Simulation summary

Q: What does vdW-DF2 give for a neutral vacancy on the K sublattice (VK) in CdK2N12 (No. 12) (45-atom supercell)?
A: The largest local spin magnetic moment μ_spin is 0.053 μ_B.

Task: estimate the DFT (PBEsol) result for Al (No. 139) (remark: doubtful).
Answer: near-Fermi-level density of states (DOS, window half-width ≈ 0.4 eV) 0.384 states/eV per atom

Q: What does r2SCAN+rVV10 give for Pb2STe (0 0 1) (No. 12) (thickness t = 14.3 Å)?
A: The electron affinity χ is 3.48 eV.

Task: estimate the HSE06 hybrid DFT result for AlSc3Y2N6 (No. 6).
Answer: calculated maximum bandgap in the neighbourhood of the Fermi energy 1.096 eV and calculated energy separation between the highest filled and lowest empty states 1.096 eV

Task: estimate the PET-MAD-S 1.6 (machine-learned potential) result for Cu3Ag7 (No. 123).
Answer: formation energy 0.04 eV/atom

Task: estimate the DFT (PBEsol) result for the (100) surface of La3Si2C2 (I4/mmm) (7.6 Å film).
Answer: γ_surf 1.26 J m⁻²

Q: What does r2SCAN meta-GGA give for a neutral V vacancy (site 1 of 5) in V12MnAl3 (Pmmm) (32-atom cell)?
A: The average outward breathing displacement of the defect's nearest neighbours is -0.019 angstrom and the maximum host-atom displacement is 0.248 angstrom.

Task: estimate the HSE06 hybrid DFT result for Co3Cu2Al8 (Cmmm).
Answer: near-Fermi-level density of states (DOS, window half-width ≈ 0.4 eV) 0.245 states/eV per atom

Task: estimate the MS-PBEl result for a Cd atom occupying an In lattice site (CdIn) in SnInAg (No. 216) (on 1 of 8 sublattice sites).
Answer: energy of substitution 0.07 eV

Task: estimate the DFT-LDA result for a two-dimensional (2D) nanosheet of ScIBr (No. 11) (layer count 4) (remark: doubtful: the cells may differ in a second way, such as a distortion that only some of them made, so their differences needn't come from the stated change).
Answer: near-Fermi-level density of states (DOS, window half-width ≈ 0.2 eV) 0.694 states/eV per atom

Task: estimate the HSE06 hybrid DFT result for a neutral Zn-on-Te antisite (ZnTe) (next to 3 Cd and 1 Zn) in Zn4Cd4S5Te3 (No. 156) (48 atoms per supercell, pure elements as reference).
Answer: formation enthalpy 2.36 eV

Task: estimate the vdW-DF2 result for a neutral S-on-Sn antisite (SSn) in SnCd2S2Se (No. 156) (24-atom supercell).
Answer: calculated energy separation between the highest filled and lowest empty states 0.141 eV

Q: What does r2SCAN meta-GGA give for Y8SiTe3Se3 (R-3m)?
A: The near-Fermi-level density of states (DOS, window half-width ≈ 0.4 eV) is 0.429 states/eV per atom.

Task: estimate the MACE-MPA-0 (machine-learned potential) result for Sr2As3P3 (No. 8).
Answer: bulk modulus K 48 GPa

Task: estimate the r2SCAN+D3(BJ) result for Ti substituting for In (site 2 of 5) in In5AlP2As4 (P3m1) (5% Ti).
Answer: calculated maximum bandgap in the neighbourhood of the Fermi energy 0.422 eV and calculated energy separation between the highest filled and lowest empty states 0.000 eV

Q: What does r2SCAN+SOC give for Ga substituting for Al (site 1 of 2) in D022 VAl3 (I4/mmm) (1 in 27)?
A: The near-Fermi-level density of states (DOS, window half-width ≈ 0.4 eV) is 0.246 states/eV per atom.